DFT results

| compound | system | theory | remark | E_pot − E_pot(slab at rest, projectile at ∞) [eV] |
|---|---|---|---|---|
| fluorinated monoclinic HfO₂(1̄11) surface with 18.3 F atoms per nm² | one impact of a neutral 5 eV Cl atom, incident along the normal, on a line that passes 1.14 Å from F 1.0 Å above the top and 1.30 Å from Hf 0.5 Å below the top, slab at 0 K, at the moment of the greatest force on the projectile | HSE06 on r²SCAN geometries | not checked against measurements; one trajectory, not a mean | 1.55 |
| Si(100)-(2×1), with one Cl on each dimer atom | one impact of a neutral 50 eV Ar atom, incident at 75° from the normal, on a line that passes 1.52 Å from Cl 1.9 Å above the top and 0.90 Å from Cl 1.9 Å above the top, slab at 0 K, at the moment of the greatest force on the projectile | r²SCAN | not checked against measurements; one trajectory, not a mean | 6.02 |
| pristine tungsten (110) surface | one impact of a neutral 25 eV Ar atom, incident along the normal, on a line that passes 0.87 Å from W at the top and 0.84 Å from W 2.1 Å below the top, slab at 0 K, at the moment of the greatest force on the projectile | PBEsol on r²SCAN geometries | not checked against measurements; one trajectory, not a mean | 15.63 |
| pristine platinum (111) surface | one impact of a neutral 6.8 eV Xe atom, incident at 30° from the normal, on a line that passes 1.18 Å from Pt at the top and 1.58 Å from Pt at the top, slab at 0 K, at the moment of the greatest force on the projectile | r²SCAN | not checked against measurements; one trajectory, not a mean | 3.50 |
| initially bare Cu(111), after adding 9.1 Cl per nm² | one impact of a neutral 25 eV Ar atom, incident along the normal, aimed at a point 0.1 Å from the middle of the widest gap between the top atoms, on a line that passes 0.09 Å from Cu 0.5 Å below the top and 1.39 Å from Cu 2.5 Å below the top, slab at 0 K, at the moment of the greatest force on the projectile | PBEsol on r²SCAN geometries | not checked against measurements; one trajectory, not a mean | 15.81 |
| graphite(0001) surface | one impact of a neutral 36 eV Ar atom, incident along the normal, on a line that passes 0.08 Å from C at the top and 1.36 Å from C at the top, slab at 0 K, at the moment of the greatest force on the projectile | PBEsol on r²SCAN geometries | not checked against measurements; one trajectory, not a mean | 17.21 |